Simulation summary

- rubidium copper tantalum selenide RbCu2TaSe4 [Ama2, No. 40]: DFT-PBE density 5.23 g/cm³, energy above competing phases -10 meV/atom, cohesive energy 4.06 eV/atom
- Eu-Mg-Bi compound EuMg2Bi2 [P-3m1, No. 164]: DFT-PBE density 6.47 g/cm³, energy above competing phases -106 meV/atom, cohesive energy 2.57 eV/atom, states at Fermi level 0.08 per eV per atom
- gallium oxide Ga4O5 [Pmm2, No. 25]: DFT-r2SCAN density 4.34 g/cm³, cohesive energy 4.69 eV/atom
- lithium copper oxide LiCuO [I4/mmm, No. 139]: DFT-r2SCAN density 4.26 g/cm³, cohesive energy 4.07 eV/atom
- barium magnesium silicide BaMgSi [Pnma, No. 62]: DFT-r2SCAN density 3.76 g/cm³, energy above competing phases 53 meV/atom, cohesive energy 3.23 eV/atom [measured: BaMgSi (anti-PbFCl type, P4/nmm): density 3.76 g/cm³ (from cell volume, X-ray)]
- Cs2NpF6 [P-3m1]: DFT-r2SCAN density 5.46 g/cm³, cohesive energy 4.84 eV/atom
- lutetium magnesium tantalum nitride LuMg2TaN4 [C2, No. 5]: DFT-r2SCAN density 8.60 g/cm³, energy above competing phases 55 meV/atom, cohesive energy 5.81 eV/atom
- Tl4Pb3P4S15 [P1, No. 1]: DFT-r2SCAN density 4.67 g/cm³, cohesive energy 3.36 eV/atom
- MgB2O4 [P2_1/c, No. 14]: DFT-r2SCAN density 2.87 g/cm³, cohesive energy 6.34 eV/atom
- thorium nickel silicide ThNiSi [P6_3/mmc, No. 194]: DFT-r2SCAN density 9.07 g/cm³, energy above competing phases 12 meV/atom, cohesive energy 5.91 eV/atom, states at Fermi level 0.71 per eV per atom
- Li5Cr9O14 [Pm]: r2SCAN+U density 4.51 g/cm³, energy above competing phases 81 meV/atom, states at Fermi level 0.03 per eV per atom
- Tl2CO3 [C2/m, No. 12]: r2SCAN+rVV10 density 7.60 g/cm³, cohesive energy 4.74 eV/atom [measured: density 7.11 g/cm³ (monoclinic, 298 K)]
- cesium sodium lanthanum oxide CsNaLa2O4 [P2_1/m, No. 11]: r2SCAN+rVV10 density 5.50 g/cm³, cohesive energy 5.55 eV/atom
- Na-Au-Ga compound Na3Au5Ga7 [C2, No. 5], without spin polarization: DFT-r2SCAN density 8.53 g/cm³, cohesive energy 2.97 eV/atom, states at Fermi level 0.28 per eV per atom
- iron vanadium oxide Fe2V4O13 [P4/mmm, No. 123]: r2SCAN+U density 2.05 g/cm³ [measured: Fe2V4O13 (phase not stated): density 3.12 g/cm³ (crystalline phase)]
- cesium lead bismuth oxide CsPb2BiO6 [C2/m, No. 12]: DFT-r2SCAN density 6.34 g/cm³, cohesive energy 3.69 eV/atom
- Gd3Pt5Se [I4/mmm]: DFT-r2SCAN density 13.98 g/cm³, energy above competing phases 10 meV/atom, cohesive energy 6.07 eV/atom, states at Fermi level 0.52 per eV per atom
- Sc2InCl2F5 [I4/mmm, No. 139]: r2SCAN+rVV10 density 3.22 g/cm³, energy above competing phases 174 meV/atom, cohesive energy 5.03 eV/atom
- AgScSe2 [R-3m]: r2SCAN+rVV10 density 5.94 g/cm³, energy above competing phases 38 meV/atom, cohesive energy 4.43 eV/atom [measured: AgScSe2 (orthorhombic, AgErSe2 type, P212121): density 5.33 g/cm³ (X-ray density)]
- cesium silver rhodium chloride Cs2AgRhCl6 [Fm-3m, No. 225]: DFT-r2SCAN density 4.33 g/cm³, energy above competing phases -2 meV/atom, cohesive energy 3.19 eV/atom
- gadolinium platinum sulfide Gd2Pt5S8 [P-4m2, No. 115]: DFT-r2SCAN density 8.79 g/cm³, energy above competing phases 55 meV/atom, cohesive energy 5.10 eV/atom
- MnZn2As2 [P-3m1]: r2SCAN+rVV10 density 6.07 g/cm³, energy above competing phases 38 meV/atom, cohesive energy 2.83 eV/atom
- cesium rhenium hydride CsReH8 [C2/m, No. 12]: DFT-r2SCAN density 3.81 g/cm³, energy above competing phases 38 meV/atom, cohesive energy 2.85 eV/atom
- Mg2SI2 [P3m1, No. 156]: r2SCAN+D3 density 3.79 g/cm³, energy above competing phases 173 meV/atom
- MgNi5 [F-43m]: DFT-r2SCAN density 7.39 g/cm³, cohesive energy 4.12 eV/atom, states at Fermi level 1.137 per eV per atom
- Ti4Ta3N7 [R3]: DFT-r2SCAN density 9.85 g/cm³, energy above competing phases 122 meV/atom, cohesive energy 7.01 eV/atom, states at Fermi level 0.37 per eV per atom
- Pb2GeSiO6 [Pmn2_1, No. 31]: DFT-r2SCAN density 6.43 g/cm³, energy above competing phases 38 meV/atom, cohesive energy 5.09 eV/atom
- Ti4MoB2As [I4/mcm, No. 140]: DFT-r2SCAN density 6.02 g/cm³, energy above competing phases -23 meV/atom, cohesive energy 5.81 eV/atom, states at Fermi level 0.57 per eV per atom
- Cs2TeOF4 [Cmcm, No. 63]: DFT-PBE density 4.17 g/cm³, energy above competing phases -61 meV/atom, cohesive energy 3.75 eV/atom
- strontium beryllium nitride SrBe2N2 [I4/mcm, No. 140]: DFT-PBE density 3.69 g/cm³, energy above competing phases -112 meV/atom, cohesive energy 4.97 eV/atom
- MnP-type VAs, without spin polarization: DFT-r2SCAN density 6.90 g/cm³, cohesive energy 4.34 eV/atom, states at Fermi level 0.41 per eV per atom [measured: VAs (Pnma): density 6.28 g/cm³]
- Zr2Ni [Fddd]: DFT-PBE density 7.22 g/cm³, energy above competing phases 6 meV/atom, cohesive energy 6.05 eV/atom, states at Fermi level 1.12 per eV per atom [measured: Zr2Ni (I4/mcm): density 7.234 g/cm³ (single crystal, 293 K)]